DFT results

La8Ge5Te (space group I-4); DFT (r2SCAN); heat of formation -1.07 eV per atom
YFe₂Si₂ (space group I4/mmm, #139); DFT (r2SCAN); heat of formation -0.58 eV per atom
Li₂SiS₃ (space group Cmc2₁, #36); DFT (r2SCAN); heat of formation -1.21 eV per atom
CuBe₂GaS₄ (space group I4̄, #82); DFT (r2SCAN); heat of formation -0.95 eV per atom
Lu₃Rh₂In₃ (space group P6̄2m, #189); DFT (r2SCAN); heat of formation -0.75 eV per atom
LaGaBi₂ (space group P6/mmm, #191); r2SCAN+rVV10; heat of formation -0.69 eV per atom
La₂CrO₆ (space group C2/c, #15); r2SCAN+rVV10; heat of formation -3.08 eV per atom
chalcopyrite zinc tin diphosphide (space group I4̄2d, #122); DFT (r2SCAN); heat of formation -0.28 eV per atom [experiment: formation enthalpy = -86.6 kJ/mol]
Co8Si (space group I4/mmm); DFT (r2SCAN); heat of formation -0.05 eV per atom
La₂AlSb₄ (space group P4̄m2, #115); r2SCAN+rVV10; heat of formation -0.92 eV per atom
Cu₆TaNbTe₈ (space group P4̄m2, #115); DFT (r2SCAN); heat of formation -0.34 eV per atom
CaCu6Ge2 (space group Cmcm); DFT (r2SCAN); heat of formation -0.09 eV per atom
Ti8GeSi7 (space group P-1); DFT (r2SCAN); heat of formation -0.77 eV per atom
Ti3GeO8 (space group C222); DFT (r2SCAN); heat of formation -2.92 eV per atom
BiGaO3 (space group Pcca); DFT (r2SCAN); heat of formation -1.69 eV per atom
Ta₂Ga (space group P4₂/mnm, #136); DFT (r2SCAN); heat of formation -0.28 eV per atom
Ti₃Si (space group Pm3̄m, #221); DFT (r2SCAN); heat of formation -0.44 eV per atom
ScZr₆N₈ (space group Fm3̄m, #225); DFT (r2SCAN); heat of formation -1.90 eV per atom
YNiOs (space group Imma, #74); DFT (r2SCAN); heat of formation -0.35 eV per atom
SrWN₃ (space group P1, #1); DFT (r2SCAN); heat of formation -0.82 eV per atom
V₄MoMn (space group P4/mmm, #123); DFT (r2SCAN); heat of formation -0.10 eV per atom
alpha-quartz-type GaAsO4 (space group P3121); DFT (r2SCAN); heat of formation -1.65 eV per atom [experiment: formation enthalpy = -240.6 kcal/mol (298 K)]
InB₃O₆ (space group C2, #5); DFT (r2SCAN); heat of formation -2.37 eV per atom
Sc₈ZrN₆ (space group C2/m, #12); DFT (r2SCAN); heat of formation -1.71 eV per atom
CaGa₄O₇ (space group C2/c, #15); DFT (r2SCAN); heat of formation -2.31 eV per atom
cubic perovskite BaNbO₃ (space group Pm3̄m, #221); DFT (r2SCAN); heat of formation -3.13 eV per atom
Ti2TaC2 (space group C2/c); DFT (r2SCAN); heat of formation -0.81 eV per atom
tetragonal TlInTe2 (space group I4/mcm); DFT (r2SCAN); heat of formation -0.49 eV per atom
Nb₇B₆C₃ (space group Cmmm, #65); DFT (r2SCAN); heat of formation -0.77 eV per atom
Hf₃Rh₂C₂ (space group P3̄m1, #164); DFT (r2SCAN); heat of formation -0.66 eV per atom
Li3Tl (space group Fm-3m); DFT (r2SCAN); heat of formation -0.26 eV per atom
EuTi₂Sb₂O (space group P4/mmm, #123); DFT (r2SCAN); heat of formation -1.51 eV per atom